Computed values

[r2SCAN] CdGa4P4S [R3m]: net magnetization = 0.00 μB per atom
[r2SCAN] TiCrOs6B16 [P-6m2]: net magnetization = 0.00 μB per atom
[r2SCAN+U+rVV10] W4PCl11 [C2/m]: net magnetization = 0.00 μB per atom
[r2SCAN] monoclinic HfO2 [P21/c]: net magnetization = 0.00 μB per atom
[r2SCAN] BeB2O4 [P21/c]: net magnetization = 0.00 μB per atom
[PBEsol] YSc4N4 [I4/m]: net magnetization = 0.00 μB per atom
[r2SCAN] GaGePN4 [R3]: net magnetization = 0.00 μB per atom
[r2SCAN+U] BiCoRh2O5 [Cmcm]: net magnetization = 0.22 μB per atom